1. ZnSnO₃ (R32, no. 155), R32 phase prior to relaxation: revPBE (remark: doubtful: it includes the strain energy of another functional's geometry) ΔEf -1.3 eV per atom
2. FeCrSiGe (P21): DFT (r2SCAN) (remark: doubtful: it includes the strain energy of another functional's geometry) ΔEf 0.0 eV per atom
3. LiTiO₂ (P4/mmm, no. 123): DFT (PBEsol) ΔEf -2.7 eV per atom
4. LaScAl2O6 (Fm-3m): TPSS (remark: doubtful: it includes the strain energy of another functional's geometry) ΔEf -3.2 eV per atom
5. LiRh2Si2 (P4/mbm): DFT (PBE) ΔEf -0.8 eV per atom
6. InIO₃ (P6₃, no. 173): MACE-MPA-0 (machine-learned potential) ΔEf -0.5 eV per atom
7. ZrOS (F4̄3m, no. 216): DFT (r2SCAN) (remark: doubtful: it includes the strain energy of another functional's geometry) ΔEf -2.1 eV per atom
8. Hf3CN2 (Cmcm): r2SCAN+rVV10 (remark: doubtful: it includes the strain energy of another functional's geometry) ΔEf -1.8 eV per atom
9. HfVN₂ (P6̄m2, no. 187): DFT (PBE) (remark: doubtful: it includes the strain energy of another functional's geometry) ΔEf -1.2 eV per atom
10. AlB₂P₃ (Cmcm, no. 63): rev-vdW-DF2 ΔEf 0.1 eV per atom
11. HfW₂N₃ (I4/mmm, no. 139): DFT (PBE) ΔEf -0.4 eV per atom
12. LiAgO (F-43m): DFT (PBEsol) (remark: doubtful: it includes the strain energy of another functional's geometry) ΔEf -0.7 eV per atom
13. ordered SnSSe₀.₅Te₀.₅, 2D form: DFT (r2SCAN) (remark: doubtful: it includes the strain energy of another functional's geometry) ΔEf -0.3 eV per atom
14. PbCd3Te4 (R3m): DFT (PBE) ΔEf -0.4 eV per atom
15. In₃NAs₂ (P3m1, no. 156): DFT (r2SCAN) ΔEf -0.1 eV per atom
16. hexagonal NiS: revPBE ΔEf -0.2 eV per atom [measured: formation enthalpy -92.8 kJ/mol (NiAs type, 298 K)]